crystal, space group, case, method, remark, defect formation energy [eV]
IrAgSi2, Pmn21, "neutral Ir vacancy, 32-atom cell, from the pure elements", GGA-PBEsol, -, 1.80
NbP (niobium phosphide), I4₁md, "Liᵢ[0], 36-site supercell, μ_P at the P-rich limit", GGA-PBEsol, doubtful, 0.92
ordered Ge₀.₅Si₀.₅C, P3m1, "V_C[0] (next to 1 Ge and 3 Si), (0001) biaxial strain ε = -1%, 32-atom cell, relative to the pure elements", r²SCAN, doubtful: it includes the strain energy of another functional's geometry, 4.26
Si7Ge, Cm, "neutral Si-on-Ge antisite, 32-atom cell, Si-rich", PET-MAD-S 1.6 (machine-learned potential), -, 0.13
Ba₆LiNaN₂, P6̄m2, "Baᵢ[0], relative to the pure elements, supercell of 30 atoms", GGA-PBEsol, -, 1.05
ordered PbS₀.₈Te₀.₂, I4/m, "Te_S[0], relative to the pure elements, supercell of 30 atoms", rVV10, doubtful: it includes the strain energy of another functional's geometry, 1.16
ZnCdMg₂Te₄, P1, "Mg_Zn[0] (site 2 of 2), relative to the pure elements, supercell of 32 atoms", r²SCAN, doubtful: it includes the strain energy of another functional's geometry, -1.16
ordered W₀.₂₅Mo₀.₇₅S₂, P6̄m2, "Liᵢ[0], relative to the pure elements, supercell of 48 atoms", RPBE, doubtful: it includes the strain energy of another functional's geometry, -0.03